Calculated properties

DFT-LDA predicts that BaTiO₃ (perovskite, 8 f.u. cell, 6 Nd in place of Ba, 6 Al in place of Ti) (single quasirandom atomic arrangement, relaxed to σ_ij = 0) (remark: not checked against measurements) has a formation energy relative to 0.25 perovskite BaTiO₃ + 0.75 perovskite NdAlO₃ of 146.2 meV per formula unit.